an isolated pair of neutral Cu and Ir atoms, lowest electronic state found, spin-unrestricted | scalar-relativistic r²SCAN | S² expectation value at an internuclear distance of 0.8 Å: 0.00 | S² expectation value at an internuclear distance of 0.9 Å: 0.00 | S² expectation value at an internuclear distance of 1 Å: 0.00 | S² expectation value at an internuclear distance of 1.1 Å: 0.00 | S² expectation value at an internuclear distance of 1.2 Å: 0.00 | S² expectation value at an internuclear distance of 1.3 Å: 0.00
neutral Co atom interacting with a neutral Sn atom in vacuum, spin treatment: unrestricted, state: lowest found | scalar-relativistic r²SCAN | S² expectation value at an internuclear distance of 0.3 Å: 0.75 | S² expectation value at an internuclear distance of 0.35 Å: 3.78 | S² expectation value at an internuclear distance of 0.4 Å: 0.78 | S² expectation value at an internuclear distance of 0.45 Å: 3.75 | S² expectation value at an internuclear distance of 0.5 Å: 3.76 | S² expectation value at an internuclear distance of 0.6 Å: 0.76